Simulation summary

tetragonal Nb4Ni4SiGe3 in I4mm, No. 107 (ε = +1.5% along [110], all other strain components zero) was studied in DFT (PBEsol), where its electronic DOS in a window of about ±0.4 eV centered on the Fermi energy equals 0.728 states/eV per atom, its E_strain equals 2.851 meV/atom and its uniaxial tensile stress (negative in compression) equals 4.151 GPa. Within HSE12, monoclinic yttrium scandium germanide (YScGe2) in Pm, No. 6 is found to have an electronic DOS in a window of about ±0.4 eV centered on the Fermi energy of 0.368 states/eV per atom, a highest zone-center phonon frequency of the computed cell of 242.8 cm⁻¹ and a mixing energy relative to ScGe and YGe in the Cmcm structure of 31.36 meV/atom. Within DFT (LDA), orthorhombic Mg-Y-Al-In compound Mg3Y6Al2In in Immm, No. 71 (+4.5% shear, axes [010] and [001]) is found to have an electronic DOS in a window of about ±0.4 eV centered on the Fermi energy of 0.671 states/eV per atom. Within HISS, Ti4Cr4C3N in I4mm is found to have an electronic DOS in a window of about ±0.4 eV centered on the Fermi energy of 0.245 states/eV per atom. Within HISS, tetragonal V-Mo compound VMo in P4/nmm, No. 129 ((4,4) superlattice) is found to have an electronic DOS in a window of about ±0.4 eV centered on the Fermi energy of 0.620 states/eV per atom. Within r²SCAN+SOC, cubic platinum aluminum gallium germanide (Pt4AlGa3Ge4) in P-43m, No. 215 is found to have an electronic DOS in a window of about ±0.4 eV centered on the Fermi energy of 0.276 states/eV per atom and a mixing energy relative to PtAlGe and PtGaGe in the F-43m structure of -0.330 meV/atom. Within DFT (r2SCAN), orthorhombic Ba4Ir2Pt2C3N in Fmmm, No. 69 is found to have an electronic DOS in a window of about ±0.4 eV centered on the Fermi energy of 0.374 states/eV per atom. trigonal titanium tantalum tungsten nitride (TiTa2W3N6) in P3m1, No. 156 was studied in optB88-vdW, where its electronic DOS in a window of about ±0.4 eV centered on the Fermi energy equals 0.383 states/eV per atom. rhombohedral Nb-Al compound NbAl5 in R-3c, No. 167 was studied in MS1, where its electronic DOS in a window of about ±0.4 eV centered on the Fermi energy equals 0.272 states/eV per atom. tetragonal barium strontium magnesium oxide (Ba2SrMgO) in P4/mmm, No. 123 was studied in OFR2, where its electronic DOS in a window of about ±0.4 eV centered on the Fermi energy equals 0.794 states/eV per atom. orthorhombic Ti-Hf-Nb-In compound Ti6HfNb2In3 in Cmmm, No. 65 (-1.2% equibiaxial strain in (001)) was studied in DFT (PBEsol), where its electronic DOS in a window of about ±0.4 eV centered on the Fermi energy equals 1.155 states/eV per atom, its E_strain equals 2.423 meV/atom and its mean biaxial stress (tension positive) equals -1.748 GPa. Within DFT (PBEsol), tetragonal tantalum molybdenum tungsten nitride (TaMo2WN2) in P4mm, No. 99 is found to have an electronic DOS in a window of about ±0.4 eV centered on the Fermi energy of 0.335 states/eV per atom and a highest zone-center phonon frequency of the computed cell of 616.5 cm⁻¹. Within mBEEF, tetragonal Mo-Pb compound MoPb2 in I4/mcm, No. 140 is found to have an electronic DOS in a window of about ±0.4 eV centered on the Fermi energy of 0.538 states/eV per atom. trigonal hafnium titanium selenide (HfTi2Se6) in P-31m, No. 162 was studied in BEEF-vdW, where its electronic DOS in a window of about ±0.4 eV centered on the Fermi energy equals 0.354 states/eV per atom. orthorhombic Sc-Al-Rh compound ScAlRh2 in Immm, No. 71 was studied in DFT (PBEsol), where its electronic DOS in a window of about ±0.4 eV centered on the Fermi energy equals 0.226 states/eV per atom and its highest zone-center phonon frequency of the computed cell equals 338.6 cm⁻¹. Within DFT (LDA), trigonal Sc-La-Al compound Sc3LaAl8 in P3m1, No. 156 is found to have an electronic DOS in a window of about ±0.4 eV centered on the Fermi energy of 0.626 states/eV per atom.